Calculated properties

[DFT-r2SCAN] cubic ScRbFr2F6 in Fm-3m: ΔHf = -3.54 eV/atom
[r²SCANh] rhombohedral Ta4Na2O11 in R-3c: ΔHf = -3.01 eV/atom
[DFT-r2SCAN] TiGe3 in Cmcm: magnetic moment = 0.00 μ_B/atom
[DFT-r2SCAN] tetragonal NiGe4 in I4/mmm: ΔHf = 0.14 eV/atom
[r²SCAN+U] monoclinic MoTiNiO6 in P2/c: theoretical bandgap = 2.48 eV
[DFT-r2SCAN] monoclinic MgY2O4 in C2/m: magnetic moment = 0.00 μ_B/atom
[DFT-r2SCAN] orthorhombic Mo2FeO4 in Ima2: ρ = 6.70 g/cm3, energy relative to competing phases = 141 meV per atom, cohesive energy = 5.57 eV/atom
[DFT-r2SCAN] YIn2N3 in Cmc21: theoretical direct band gap = 1.19 eV